Simulation summary

* Sr₂AuO₂Br (R3̄m), in the Sr₂AgO₂Br lattice: r2SCAN meta-GGA mean NN distance 2.357 Å, average nearest-neighbor distance at the 2-coordinate Au site 2.014 Å
* tin disulfide (R3̄m), in the ZrS₂ lattice: r²SCAN+rVV10 mean NN distance 2.575 Å, average nearest-neighbor distance at the 6-coordinate Sn site 2.575 Å
* Zr₂Nb₂CN (P2/m), in the Zr₂Mo₂CN lattice: DFT (PBEsol) mean NN distance 2.169 Å, average nearest-neighbor distance at the 3-coordinate Nb site 2.153 Å
* Mg₂CdHg₄S₇ (R3m), under biaxial strain of +1.5% in the (0001) plane, other dimensions fixed: HSE06 hybrid DFT mean NN distance 2.537 Å, min. Cd–1NN distance 2.567 Å, first-shell Cd bond distance (max.) 2.574 Å
* Ba₂CN₂Br₂ (C2/m), under biaxial strain of -1.5% in the (001) plane, other dimensions fixed: r2SCAN meta-GGA mean NN distance 2.243 Å, min. Br–1NN distance 3.225 Å, first-shell Br bond distance (max.) 3.990 Å
* VPtGa (F4̄3m), in the NbPtGa lattice: r2SCAN meta-GGA mean NN distance 2.610 Å, average nearest-neighbor distance at the 4-coordinate V site 2.610 Å
* cubic Laves phase TiCo₂, +1.8% shear deformation between [001] and [110]: r2SCAN meta-GGA mean NN distance 2.445 Å, min. Co–1NN distance 2.311 Å, first-shell Co bond distance (max.) 2.341 Å
* Na₂CaSnSTe₃ (Cm), under biaxial strain of +3% in the (100) plane, other dimensions fixed: r2SCAN meta-GGA mean NN distance 2.703 Å, min. S–1NN distance 2.452 Å, first-shell S bond distance (max.) 2.821 Å
* Cu₂Al₇ (P3̄1m), in the Ag₂Al₇ lattice: r2SCAN meta-GGA mean NN distance 2.746 Å, average nearest-neighbor distance at the 12-coordinate Cu site 2.816 Å
* Be₂Zn₃S₄Se (I4̄m2), +2.4% shear deformation between [100] and [001]: r2SCAN meta-GGA mean NN distance 2.240 Å, min. Be–1NN distance 2.148 Å, first-shell Be bond distance (max.) 2.260 Å
* rhombohedral PZO (R3c): DFT (PBEsol) (remark: doubtful) mean NN distance 2.140 Å, a-axis lattice constant 5.844 Å, c-axis length 14.42 Å, average nearest-neighbor distance at the 6-coordinate Zr site 2.104 Å
* Cs2AgBr (R3m), on the lattice of Cs2AgCl: HSE06 hybrid DFT mean NN distance 3.650 Å, average nearest-neighbor distance at the 6-coordinate Br site 3.608 Å
* LaSeO₃H (P2₁/m), in the LaSeO₃F lattice: HSE06 hybrid DFT mean NN distance 1.908 Å, average nearest-neighbor distance at the 2-coordinate H site 2.348 Å
* Lu₂Rh₂Sb (Immm), in the La₂Rh₂Sb lattice: r2SCAN meta-GGA mean NN distance 2.857 Å, average nearest-neighbor distance at the 15-coordinate Lu site 3.419 Å
* Ba₂HFI₂ (P4̄m2), in the Ba₂HFBr₂ lattice: r2SCAN meta-GGA mean NN distance 2.884 Å, average nearest-neighbor distance at the 9-coordinate I site 3.453 Å
* Pb₂HgSn₃Se₆ (C2/m): r2SCAN meta-GGA (remark: doubtful: two programs disagree under PBEsol) mean NN distance 2.807 Å, a-axis lattice constant 18.55 Å
* RbBiO2 (C2/c): DFT (PBEsol) (remark: doubtful) mean NN distance 2.275 Å, angle between the a and c axes of the conventional cell 124.0 degrees
* Al₃Ti₃In₂ (Amm2), in the Mg₃Ti₃In₂ lattice: DFT (PBEsol) mean NN distance 2.854 Å, average nearest-neighbor distance at the 12-coordinate Al site 3.006 Å
* CaMgAgAuCd (C222₁), in the CaMgAgAuZn lattice: r2SCAN meta-GGA mean NN distance 2.770 Å, average nearest-neighbor distance at the 8-coordinate Cd site 2.826 Å
* AgSeO₃ (P2₁/m), under biaxial strain of +4.5% in the (001) plane, other dimensions fixed: HSE06 hybrid DFT mean NN distance 1.854 Å, min. O–1NN distance 1.637 Å, first-shell O bond distance (max.) 1.946 Å
* IrPTe (P2₁3), in the IrAsTe lattice: r2SCAN meta-GGA mean NN distance 2.506 Å, average nearest-neighbor distance at the 4-coordinate P site 2.500 Å
* BiCuO₄ (Cmmm), under biaxial strain of +1% in the (001) plane, other dimensions fixed: r2SCAN meta-GGA mean NN distance 1.982 Å, min. O–1NN distance 1.909 Å, first-shell O bond distance (max.) 2.383 Å
* Sn₂Pb₃Si₃ (Cmm2), under biaxial strain of +1% in the (001) plane, other dimensions fixed: r2SCAN meta-GGA mean NN distance 2.614 Å, min. Si–1NN distance 2.462 Å, first-shell Si bond distance (max.) 2.741 Å
* TaWMo₂As₄ (Amm2), in the TaWMo₂P₄ lattice: r2SCAN meta-GGA mean NN distance 2.468 Å, average nearest-neighbor distance at the 6-coordinate As site 2.474 Å